{"compound": "K2CdThTe2S2", "space_group": "P2/m", "method": "r2SCAN meta-GGA", "E_f [eV atom⁻¹]": -1.4}